At the HSE06 on r2SCAN+rVV10 geometries level, rock salt Al0.67Sc0.33N with B on 12.5% of the cation sites (stress-free, one quasi-random Al26Sc16B6N48 cell) (remark: not checked against measurements) shows a highest filled level relative to the wurtzite phase's (aligned at the anions) of 0.30 eV and a lowest empty level relative to the wurtzite phase's (aligned at the anions) of -0.19 eV.
According to HSE06 on r2SCAN+rVV10 geometries, rock salt-type Al0.75Sc0.25N:Ga (50% of cations) (stress-free, Ga24Sc12Al12N48 SQS supercell, one configuration) (remark: not checked against measurements) has a highest filled level relative to the wurtzite phase's (aligned at the anions) of 0.68 eV and a lowest empty level relative to the wurtzite phase's (aligned at the anions) of -0.06 eV.
According to HSE06 on r2SCAN+rVV10 geometries, zinc blende Al0.75Sc0.25N with Ca on 6.25% of the cation sites and compensating vacancies on 2.08% of the N sites (stress-free, one quasi-random Al33Sc12Ca3N47 cell) (remark: not checked against measurements) has a highest filled level relative to the wurtzite phase's (aligned at the anions) of -0.19 eV and a lowest empty level relative to the wurtzite phase's (aligned at the anions) of -1.24 eV.
According to HSE06 on r2SCAN+rVV10 geometries, zb-GaN:B with B on 8.33% of cation sites (stress-free, Ga44B4N48 SQS supercell, one configuration) (remark: not checked against measurements) has a highest filled level relative to the wurtzite phase's (aligned at the anions) of 0.01 eV and a lowest empty level relative to the wurtzite phase's (aligned at the anions) of -0.17 eV.
At the HSE06 on r2SCAN+rVV10 geometries level, AlN in the flat-layer P6_3/mmc-type hexagonal structure (planarity imposed), with Zn on 16.7% and Hf on 16.7% of cation sites (stress-free, Al32Zn8Hf8N48 SQS supercell, one configuration) (remark: not checked against measurements) shows a highest filled level relative to the wurtzite phase's (aligned at the anions) of 0.80 eV and a lowest empty level relative to the wurtzite phase's (aligned at the anions) of -0.44 eV.
At the HSE06 on r2SCAN+rVV10 geometries level, Sc-substituted AlN (layered hexagonal, no buckling allowed, 41.7 cation% Sc in total, packed plane by plane into adjoining basal planes) (Al28Sc20N48 cell at its equilibrium lattice parameters) (remark: not checked against measurements) shows a highest filled level relative to the wurtzite phase's (aligned at the anions) of 1.02 eV and a lowest empty level relative to the wurtzite phase's (aligned at the anions) of -0.39 eV.
According to HSE06 on r2SCAN+rVV10 geometries, AlN in the flat-layer P6_3/mmc-type hexagonal structure (planarity imposed), with Mg on 25% and Ti on 25% of cation sites (stress-free, Al24Mg12Ti12N48 SQS supercell, one configuration) (remark: not checked against measurements) has a highest filled level relative to the wurtzite phase's (aligned at the anions) of 0.31 eV and a lowest empty level relative to the wurtzite phase's (aligned at the anions) of -0.43 eV.
According to HSE06 on r2SCAN+rVV10 geometries, AlN in the flat-layer P6_3/mmc-type hexagonal structure (planarity imposed), with Be on 12.5% and Si on 12.5% of cation sites (stress-free, Al36Be6Si6N48 SQS supercell, one configuration) (remark: not checked against measurements) has a highest filled level relative to the wurtzite phase's (aligned at the anions) of 0.86 eV and a lowest empty level relative to the wurtzite phase's (aligned at the anions) of 0.10 eV.
At the HSE06 on r2SCAN+rVV10 geometries level, zb-AlN:La with La on 16.7% of cation sites (stress-free, Al40La8N48 SQS supercell, one configuration) (remark: not checked against measurements) shows a highest filled level relative to the wurtzite phase's (aligned at the anions) of -0.08 eV and a lowest empty level relative to the wurtzite phase's (aligned at the anions) of -0.16 eV.
At the HSE06 on r2SCAN+rVV10 geometries level, AlN:La (layered hexagonal, planarity enforced, 8.33% of all cation sites, alternate (0001) planes doped) (Al44La4N48 cell at its equilibrium lattice parameters) (remark: not checked against measurements) shows a highest filled level relative to the wurtzite phase's (aligned at the anions) of 0.44 eV and a lowest empty level relative to the wurtzite phase's (aligned at the anions) of -0.53 eV.
According to HSE06 on r2SCAN+rVV10 geometries, layered hexagonal Al0.75Sc0.25N, held flat, with Zr substituted on 12.5% of cation sites and 4.17% of cation sites left vacant for charge compensation (stress-free, Al28Sc12Zr6N48 SQS supercell, one configuration) (remark: not checked against measurements) has a highest filled level relative to the wurtzite phase's (aligned at the anions) of 0.59 eV and a lowest empty level relative to the wurtzite phase's (aligned at the anions) of -0.26 eV.
At the HSE06 on r2SCAN+rVV10 geometries level, AlN in the flat-layer P6_3/mmc-type hexagonal structure (planarity imposed), with Mg on 25% and Si on 25% of cation sites (stress-free, Al24Mg12Si12N48 SQS supercell, one configuration) (remark: not checked against measurements) shows a highest filled level relative to the wurtzite phase's (aligned at the anions) of 0.42 eV and a lowest empty level relative to the wurtzite phase's (aligned at the anions) of -0.32 eV.